DFT results

1. TlHF<sub>2</sub> [R-3m, rhombohedral]: PBEsol elastic Debye temperature 102.4 K
2. Sr<sub>2</sub>Cu<sub>2</sub>Al [Immm, orthorhombic]: HSE06 elastic Debye temperature 230.4 K
3. InAl<sub>2</sub>BAs<sub>4</sub> [Amm2, orthorhombic]: PET-MAD-S 1.6 (machine-learned potential) elastic Debye temperature 362.2 K
4. Y2AgSn [P4/mmm]: PBEsol elastic Debye temperature 219.2 K
5. Ru<sub>2</sub>CuAl<sub>3</sub> [Cmmm, orthorhombic]: PBEsol elastic Debye temperature 528.0 K
6. V<sub>2</sub>N [Pnnm, orthorhombic]: HSE06 elastic Debye temperature 762.2 K
7. Zr2TiRh [P4/mmm]: PBEsol elastic Debye temperature 311.4 K
8. CsHgBrCl2 [P21/m]: PBEsol elastic Debye temperature 80.74 K
9. RbY<sub>2</sub>TlS<sub>4</sub> [P-6m2, hexagonal]: PBEsol+SOC elastic Debye temperature 267.8 K
10. Cu<sub>3</sub>VS<sub>3</sub>Te [R3m, rhombohedral]: LDA+U elastic Debye temperature 284.6 K
11. WRu2Ge [P4/mmm]: HSE06 elastic Debye temperature 417.4 K
12. CsKBr<sub>2</sub> [R-3m, rhombohedral]: PBEsol elastic Debye temperature 135.1 K